crystal & method & remark & adsorption energy at the step foot, relative to the free atom (negative = bound) [eV] \\
\hline
a single Ag adatom at a B step (with a triangular microfacet) of Ir(111) & r2SCAN+rVV10 & this method missed its lab check on metal adatoms; the program warned about an electronic state & -3.520 \\
single Zr adatom at a densely packed step edge of Au(100) & DFT (PBEsol) & the same calculation in r2SCAN+rVV10 missed its lab check on metal adatoms; the adatom is metastable, as it's lower once it enters or rearranges the surface & -6.807 \\